According to DD-PBE0 on HSE06 geometries, a vacancy of Si next to interstitial F in 4H-SiC [P63mc] (4H polytype, charge -2, spin 1/2, on the quasi-cubic site of Si, about Cs symmetry) has a total carbon spin population of 0.91 electrons, a total fluorine spin population of 0.04 electrons and a total silicon spin population of 0.05 electrons.